First-principles data

GGA-PBEsol gives SrCdCr2O8 (space group I-4m2) a softest optical mode frequency at q = 0 (negative if unstable) of -59.50 cm-1.

r²SCAN predicts that Cu1 P1 Zr3 (space group No. 63) has a softest optical mode frequency at q = 0 (negative if unstable) of 71.89 cm-1.

GGA-PBEsol predicts that Ag2 Cu1 La2 (space group No. 12) has a softest optical mode frequency at q = 0 (negative if unstable) of 40.63 cm-1.

PBEsol+D3(BJ) gives CaAg2 (space group P6/mmm) (remark: doubtful: it relaxed to a cell whose proportions differ from the given one's by over 8%) a softest optical mode frequency at q = 0 (negative if unstable) of 51.65 cm-1.

GGA-PBEsol predicts that Ge1 O5 Sc2 (space group No. 15) (+1% axial strain in the [010] direction) has a softest optical mode frequency at q = 0 (negative if unstable) of 93.20 cm-1, an average high-frequency dielectric constant of 3.992 and a n_∞ (orientational average) of 1.998.

PET-MAD-S 1.6 (machine-learned potential) predicts that LaAgAsF (space group P4/nmm) has a softest optical mode frequency at q = 0 (negative if unstable) of 66.37 cm-1.

HSE gives Ge2 Ni2 Pt1 Ti1 (space group No. 99) a softest optical mode frequency at q = 0 (negative if unstable) of 55.75 cm-1.

GGA-PBEsol gives Ba1 Mg1 Sr2 Te4 (space group No. 10) a softest optical mode frequency at q = 0 (negative if unstable) of 40.27 cm-1.

SOGGA gives Br1 F2 Rb1 (space group No. 166) a softest optical mode frequency at q = 0 (negative if unstable) of 64.61 cm-1.

GGA-PBEsol predicts that Cd3 Mg1 Se3 Te1 (space group No. 160) has a softest optical mode frequency at q = 0 (negative if unstable) of 34.78 cm-1.

EAM (force field) gives Ta7 W1 (space group No. 166) a softest optical mode frequency at q = 0 (negative if unstable) of 82.65 cm-1.

SevenNet-l3i5 (machine-learned potential) gives Ag3 La2 O6 Y1 (space group No. 12) a softest optical mode frequency at q = 0 (negative if unstable) of 51.68 cm-1.